With DFT-r2SCAN, we obtain for manganese incorporated on the iron sublattice in monoclinic Fe1 K1 Se2 in #15 (substituted fraction x = 1/8) a calculated largest spacing between adjacent energy levels near the Fermi level of 0.680 eV and a calculated energy of the lowest unoccupied state relative to the highest occupied state of 0.061 eV. Calculations on Ti6Ni2N in C2/m with OFR2 yield a calculated bandgap of 0.00 eV. With HISS, we obtain for the (11-20) surface of Ca2NH in R-3m (10.6 Å film) (remark: doubtful: it includes the strain energy of another functional's geometry) an E$_{surf}$ of 1.30 J/m^2. Calculations on tetragonal Ag1 Pd2 Zr1 in #123 with vdW-DF-cx yield a mean density of states in a window of roughly ±0.2 eV centred on E$_{F}$ of 0.401 states/eV per atom and a Fermi velocity averaged over the Fermi surface of 5.154 10⁵ m/s. Calculations on GdPd4In in F-43m with DFT-r2SCAN yield an atomic volume of 18.1 Å3/atom. Calculations on a neutral platinum vacancy defect (10-fold site) in orthorhombic Ge3 Mo1 Pt2 in #26 (24-atom supercell, referenced to the pure elements) with DFT-PBEsol yield a defect formation energy of 1.60 eV. Calculations on the (0001) surface plane of rhombohedral Mo4 Ta3 in #166 (film thickness 6.5 Å) with DFT-r2SCAN yield a mean density of states in a window of roughly ±0.2 eV centred on E$_{F}$ of 1.299 states/eV per atom. Calculations on beta-cristobalite SiO$_{2}$ in #122 with DFT-PBEsol yield a G$_{VRH}$ of 28.29 GPa, a Hill-averaged Young's modulus of 59.03 GPa, an elastic stiffness constant C$_{11}$ of 81.86 GPa, an elastic stiffness constant C$_{12}$ of -41.90 GPa, an elastic stiffness constant C$_{13}$ of 12.91 GPa and an elastic stiffness constant C$_{33}$ of 82.18 GPa. In the lab, SiO2 (amorphous) shows a shear modulus of 32 GPa (293 K). In the lab, SiO2 (amorphous, vitreous) shows a Young's modulus of 73 GPa (298 K). Calculations on orthorhombic Al4 Cu1 Ni1 W2 in #47 with DFT-PBEsol yield an atomic volume of 13.7 Å3/atom. Calculations on a neutral silver vacancy defect in orthorhombic Ag1 Cu1 S1 in #63 (24-atom supercell, referenced to the pure elements) with PBEsol+D3(BJ) (remark: doubtful: it includes the strain energy of another functional's geometry) yield a defect formation energy of 0.38 eV. Calculations on carbon incorporated on the oxygen sublattice in monoclinic O1 Ti6 in #12 (substituted fraction x = 1/4) with DFT-r2SCAN yield a mean density of states in a window of roughly ±0.4 eV centred on E$_{F}$ of 0.797 states/eV per atom. Calculations on orthorhombic Fe1 Ru3 Zn12 in #38 with DFT-HSE06 (remark: doubtful: it includes the strain energy of another functional's geometry) yield a ΔH$_{f}$ of -0.14 eV atom⁻¹. Calculations on a neutral Pd vacancy in ScPdAuAg in I-4m2 (32-atom cell) with r²SCAN+SOC yield a mean density of states in a window of roughly ±0.4 eV centred on E$_{F}$ of 0.427 states/eV per atom. Calculations on monoclinic Ba1 Nb6 O9 Zn1 in #8 (closely spaced impurity pair) with DFT-PBEsol yield a mean density of states in a window of roughly ±0.4 eV centred on E$_{F}$ of 0.257 states/eV per atom. Calculations on scandium incorporated on the tungsten sublattice (site 2 of 2) in orthorhombic Nb1 O8 Ti1 W2 in #25 (substituted fraction x = 1/4) with DFT-r2SCAN yield a mean density of states in a window of roughly ±0.4 eV centred on E$_{F}$ of 0.351 states/eV per atom. With DFT-r2SCAN, we obtain for germanium incorporated on the nitrogen sublattice in cubic C2 N4 Si1 in #224 (substituted fraction x = 1/16) a substitution energy E$_{sub}$ of 5.28 eV.